Simulation summary

crystal, system, theory, remark, result
an isolated pair of neutral B and Fe atoms, "lowest electronic state found, spin-unrestricted", scalar-relativistic r2SCAN, -, difference between the numbers of majority- and minority-spin electrons at 0.8 Å 1; difference between the numbers of majority- and minority-spin electrons at 0.9 Å 1; difference between the numbers of majority- and minority-spin electrons at 1 Å 1; difference between the numbers of majority- and minority-spin electrons at 1.1 Å 1; difference between the numbers of majority- and minority-spin electrons at 1.2 Å 1; difference between the numbers of majority- and minority-spin electrons at 1.3 Å 1
an isolated pair of neutral Si and W atoms, "lowest electronic state found, spin-unrestricted", scalar-relativistic Hartree-Fock, unlike r2SCAN's, difference between the numbers of majority- and minority-spin electrons at 0.45 Å 2; difference between the numbers of majority- and minority-spin electrons at 1.2 Å 4; difference between the numbers of majority- and minority-spin electrons at 2 Å 4
an isolated pair of neutral Ne and Y atoms, "lowest electronic state found, spin-unrestricted", scalar-relativistic ωB97M-V, unlike r2SCAN's, difference between the numbers of majority- and minority-spin electrons at 0.9 Å 1
Co + Ba system (two neutral atoms in free space), "lowest-energy state found, separate α and β spatial orbitals", scalar-relativistic LDA, unlike r2SCAN's, difference between the numbers of majority- and minority-spin electrons at 0.3 Å 1
Ag + Te system (two neutral atoms in free space), "lowest-energy state found, separate α and β spatial orbitals", scalar-relativistic PBE0, unlike r2SCAN's, difference between the numbers of majority- and minority-spin electrons at 0.45 Å 3
Co + As system (two neutral atoms in free space), "lowest-energy state found, separate α and β spatial orbitals", scalar-relativistic Hartree-Fock, unlike r2SCAN's, difference between the numbers of majority- and minority-spin electrons at 2 Å 2
F + Tc system (two neutral atoms in free space), "lowest-energy state found, separate α and β spatial orbitals", scalar-relativistic Hartree-Fock, unlike r2SCAN's, difference between the numbers of majority- and minority-spin electrons at 0.6 Å 2; difference between the numbers of majority- and minority-spin electrons at 0.7 Å 2; difference between the numbers of majority- and minority-spin electrons at 1.6 Å 6
Rh + La system (two neutral atoms in free space), "lowest-energy state found, separate α and β spatial orbitals", scalar-relativistic r2SCAN, -, difference between the numbers of majority- and minority-spin electrons at 1.4 Å 0.00; difference between the numbers of majority- and minority-spin electrons at 1.5 Å 0.00; difference between the numbers of majority- and minority-spin electrons at 2 Å 0.00
Be + Te system (two neutral atoms in free space), "lowest-energy state found, separate α and β spatial orbitals", scalar-relativistic r2SCAN, -, difference between the numbers of majority- and minority-spin electrons at 0.4 Å 0.00; difference between the numbers of majority- and minority-spin electrons at 0.45 Å 0.00; difference between the numbers of majority- and minority-spin electrons at 0.5 Å 0.00; difference between the numbers of majority- and minority-spin electrons at 0.6 Å 0.00; difference between the numbers of majority- and minority-spin electrons at 0.7 Å 0.00; difference between the numbers of majority- and minority-spin electrons at 0.8 Å 0.00
H + Ti system (two neutral atoms in free space), "lowest-energy state found, separate α and β spatial orbitals", scalar-relativistic CCSD(T), unlike r2SCAN's, difference between the numbers of majority- and minority-spin electrons at 1.2 Å 1
Ge + In system (two neutral atoms in free space), "lowest-energy state found, separate α and β spatial orbitals", scalar-relativistic r2SCAN, -, difference between the numbers of majority- and minority-spin electrons at 0.9 Å 1; difference between the numbers of majority- and minority-spin electrons at 1 Å 1; difference between the numbers of majority- and minority-spin electrons at 1.1 Å 1; difference between the numbers of majority- and minority-spin electrons at 1.2 Å 1; difference between the numbers of majority- and minority-spin electrons at 1.3 Å 1; difference between the numbers of majority- and minority-spin electrons at 1.4 Å 1
Cu + Re system (two neutral atoms in free space), "lowest-energy state found, separate α and β spatial orbitals", scalar-relativistic CCSD(T), unlike r2SCAN's, difference between the numbers of majority- and minority-spin electrons at 1.6 Å 6
C + Ca system (two neutral atoms in free space), "lowest-energy state found, separate α and β spatial orbitals", scalar-relativistic r2SCAN, -, difference between the numbers of majority- and minority-spin electrons at 0.1 Å 2; difference between the numbers of majority- and minority-spin electrons at 0.125 Å 2; difference between the numbers of majority- and minority-spin electrons at 0.35 Å 0.00; difference between the numbers of majority- and minority-spin electrons at 0.4 Å 0.00; difference between the numbers of majority- and minority-spin electrons at 0.45 Å 0.00; difference between the numbers of majority- and minority-spin electrons at 0.5 Å 0.00
P + Se system (two neutral atoms in free space), "lowest-energy state found, separate α and β spatial orbitals", scalar-relativistic Hartree-Fock, unlike r2SCAN's, difference between the numbers of majority- and minority-spin electrons at 0.3 Å 5
Pd + Sn system (two neutral atoms in free space), "lowest-energy state found, separate α and β spatial orbitals", scalar-relativistic LDA, unlike r2SCAN's, difference between the numbers of majority- and minority-spin electrons at 0.45 Å 0.00; difference between the numbers of majority- and minority-spin electrons at 0.6 Å 2; difference between the numbers of majority- and minority-spin electrons at 1.5 Å 0.00
Tc + W system (two neutral atoms in free space), "lowest-energy state found, separate α and β spatial orbitals", scalar-relativistic Hartree-Fock, unlike r2SCAN's, difference between the numbers of majority- and minority-spin electrons at 0.4 Å 3; difference between the numbers of majority- and minority-spin electrons at 0.8 Å 1